Simulation summary

Calculations on a shorted capacitor of polar (Pca21) ZrO2 (001) between RuAl(110) electrodes (8 cation planes thick, CsCl-type RuAl strained to fit the film, abrupt single-domain model, polarization counted from cubic fluorite, polarized from bottom to top, with one O moved from the film's outermost layer into the electrode at the top interface, one per 80 Å², neutral cell, planes counted from the interface that the polarization points away from) with r2SCAN+rVV10 (remark: not checked against measurements) yield a cation–anion polar displacement along the film normal in cation plane 2 of 0.29 Å, a cation–anion polar displacement along the film normal in cation plane 3 of 0.30 Å, a cation–anion polar displacement along the film normal in cation plane 4 of 0.30 Å, a cation–anion polar displacement along the film normal in cation plane 5 of 0.30 Å, a cation–anion polar displacement along the film normal in cation plane 6 of 0.30 Å and a cation–anion polar displacement along the film normal in cation plane 7 of 0.31 Å.

Calculations on an MFM capacitor at V = 0 (film: Pca21 HfO2 (001), both electrodes: RuO2 (100) with O termination) (8 cation planes thick, rutile RuO2 strained to fit the film, abrupt single-domain model, polarization counted from cubic fluorite, polarized from bottom to top, with one O moved from the film's outermost layer into the electrode at the top interface, one per 79 Å², neutral cell, planes counted from the interface that the polarization points away from) with r2SCAN+rVV10 (remark: not checked against measurements; an electrode reconstructed) yield a cation–anion polar displacement along the film normal in cation plane 2 of 0.12 Å, a cation–anion polar displacement along the film normal in cation plane 3 of 0.19 Å, a cation–anion polar displacement along the film normal in cation plane 4 of 0.19 Å, a cation–anion polar displacement along the film normal in cation plane 5 of 0.20 Å, a cation–anion polar displacement along the film normal in cation plane 6 of 0.20 Å and a cation–anion polar displacement along the film normal in cation plane 7 of 0.20 Å.